First-principles data

When elpasolite BiAgCs₂Br₆ is calculated with LAK, the calculated widest gap near the Fermi level is 1.936 eV and the calculated gap between filled and empty levels is 1.936 eV. In experiments on BiAgCs2Br6 (Fm-3m), the band gap is 2.19 eV (double perovskite).